ordered GaTa0.5Nb0.5O4 in Cm | hybrid DFT (HSE06) (remark: doubtful: it includes the strain energy of another functional's geometry) | energy of mixing from GaNbO4 and GaTaO4 in the C2/m structure: 0.241 meV/atom